Calculated properties

- a Si vacancy near the interface of pseudomorphic Si0.5Ge0.5 on Si(001), 0.7 Å into the Si from interface 1, at a site bonded to 1 Ge + 3 Si: hybrid DFT (HSE06) (remark: one site in one model; one charge is only metastable; the defect moves or rebonds away from this site; a nearby site is lower; a lower state of another sort isn't counted; this method missed its lab check) ε(0/-1) − E_VBM, Si0.5Ge0.5 -0.29 eV, conduction band minimum of Si0.5Ge0.5 minus the (0/-1) charge transition level 1.03 eV, thermodynamic transition level ε(0/-1) relative to the Si valence band maximum 0.22 eV, separation of the Si conduction-band bottom from the 0/-1 charge-state transition level, E_CBM − ε 0.91 eV
- H_i near the SiO2/Si0.5Ge0.5(001) interface, Si0.5Ge0.5 strained to Si, 1.8 Å inside a-SiO2 from interface 1, Si coordination number 1 (q = +1) and 1 (q = -1): DFT (r2SCAN) (remark: one site in one model; one charge is only metastable; the same calculation in HSE06 missed its lab check) ε(+1/0) − E_VBM, Si0.5Ge0.5 -0.37 eV